First-principles data

PBEsol run on CoNiAl3 in Imm2, (010) surface, 7.3 Å film finished: work function = 4.52 eV
HSE06 run on Mg2Pd3Zn in P4/mmm, (110) surface, 4.2 Å film finished: work function = 4.00 eV